Crystal & Symmetry & System & Theory & Mean radial shift ⟨Δr⟩ of the defect's first neighbours (negative if inward) [Å] & Maximum host-atom displacement Δr_max [Å] \\
\hline
Ga4PAs2Sb & P-4m2 & neutral Ga vacancy (next to 2 As and 2 Sb), 32-atom cell & r2SCAN meta-GGA & -0.327 & 0.423 \\